* FeCo4Ni2 (space group R3m, #160): LDA net spin moment 1.36 μ_B/atom
* Ba2CrO3F (space group P4/nmm, #129), (100) slab, 3.9 Å thick layer: HSE06 net spin moment 0.43 μ_B/atom
* Co3GaIn3 (space group R-3m): r2SCAN net spin moment 0.23 μ_B/atom
* Cr3W3B8 (space group P-1, #2): rev-vdW-DF2 net spin moment 0.04 μ_B/atom